When Nb8Ru (I4/mmm, no. 139) is calculated with PET-OMat-S (machine-learned potential), the formation enthalpy is -0.11 eV atom⁻¹.